Computed values

Compound; Symmetry; Case; Method; Result
As3 B1 Ga2; P3m1, #156; (11-20) facet, 7.7 Å film; PBEsol; IP 4.95 eV
tetragonal BaNi2As2; I4/mmm; (100) surface, 8.2 Å film; PBEsol; "nearest-neighbor distance averaged over all atoms 2.491 Å; height difference between the highest and lowest nuclei in the film 6.402 Å; shortest nearest-neighbor distance 2.259 Å"
Sb4 Se1 Te5; -; V_Te (q = 0) (site 1 of 3) in a sheet, 20-atom cell, from the pure elements; PET-OMAD-S (machine-learned potential); formation energy E_f 1.38 eV
Cd1 S2 Se1 Zn2; Imm2, #44; (100) facet, 6.0 Å film; PBE; electron affinity χ 3.94 eV